DFT results

Task: estimate the PW91 result for a thin film exposing the (001) face of K (roughly 8 Å in thickness, outermost K sites occupied by Cs) (remark: doubtful).
Answer: density of states within about 0.2 eV of the Fermi level 1.119 states/eV per atom

Q: What does PBEsol give for Sb substituting for Sn in a sheet of SnO (12.5% Sb)?
A: The density of states within about 0.4 eV of the Fermi level is 0.331 states/eV per atom.

Q: What does r2SCAN give for Ba-site Y ($\mathrm{Y_{Ba}}$) in orthorhombic BaH$_2$ (1/8 substitution)?
A: The substitution energy is 0.70 eV.

Task: estimate the r²SCAN+rVV10 result for a nanosheet of β-InSe (3L).
Answer: ionization energy 5.80 eV